InGaZnO4 with an amorphous structure, Zn atom (neighbours O at 1.95, 1.96 and 2.01 Å; H at 1.64 Å; nearest metal Ga at 2.83 Å; 1.64 Å from the defect) at interstitial H (charge -1; as H on metal; nearest metals Zn at 1.7 Å, Ga at 1.7 Å, Ga at 3.1 Å, In at 3.4 Å and In at 3.4 Å) | HSE06 on r²SCAN geometries (remark: such values missed their lab check; a learned potential made the glass; usually not the lowest form at this charge; includes a lasting rearrangement of the glass) | nuclear quadrupole coupling constant C_Q of ⁶⁷Zn: 21.5 MHz | asymmetry parameter η of the electric field gradient tensor: 0.76